With r²SCAN, we obtain for a Ga interstitial defect (Ga_i) in monoclinic Cd5O6Zn [C2/m] a volume occupied by a single inserted Ga atom of 36.1 Å^3 and a change in total cell magnetisation on addition of one gallium atom of 0.00 μ_B.
Calculations on a Ga interstitial defect (Ga_i) in tetragonal Si2W [I4/mmm] with r²SCAN yield a volume occupied by a single inserted Ga atom of 22.3 Å^3 and a change in total cell magnetisation on addition of one gallium atom of 0.00 μ_B.